Mo adatom on free-standing monolayer black phosphorus was studied in rev-vdW-DF2 (remark: the same atoms are lower as another defect; such values missed their lab check), where its (1+/0) charge transition level above the VBM equals -0.43 eV, its (1+/0) charge transition level below the CBM equals 1.21 eV, its ε(+1/0) vs. vacuum equals -5.58 eV, its (0/1-) charge transition level above the VBM equals 0.88 eV, its (0/1-) charge transition level below the CBM equals -0.10 eV and its ε(0/-1) vs. vacuum equals -4.27 eV.
An interstitial H atom in zinc-blende SiGe (chemically ordered alloy, total spin moment of 0 μ_B in the +1 charge state and 1 μ_B in the 0 charge state, with the 0 state in a metastable geometry) was studied in HISS (remark: one charge is never the lowest (negative U); this method missed its lab check), where its (1+/0) charge transition level above the VBM equals 1.06 eV and its (1+/0) charge transition level below the CBM equals 0.29 eV.
An interstitial Si atom in zinc-blende indium monophosphide (F-43m) was studied in DD-RSH-CAM (remark: a lower state may be missing; the guest may have taken a host atom's site; this method missed its lab check), where its (2+/0) charge transition level above the VBM equals 1.37 eV and its (2+/0) charge transition level below the CBM equals 0.08 eV.
Within rev-vdW-DF2, a vacancy of B in free-standing monolayer h-BN (remark: such values missed their lab check) is found to have a (0/1-) charge transition level above the VBM of 1.30 eV, an ε(0/-1) vs. vacuum of -4.67 eV, a (1-/2-) charge transition level above the VBM of 5.10 eV and an ε(-1/-2) vs. vacuum of -0.87 eV.